According to r²SCAN, a film, in (110) orientation, of CaScZnGa (thickness ≈ 7 Å, Ba substituted for the outermost Ca) has an electron work function of 2.3 eV.

At the HSE06 level, LaPdP (P6_3/mmc) (remark: doubtful) shows an electronic DOS in a window of about ±0.4 eV centered on the Fermi energy of 0.215 states/eV per atom.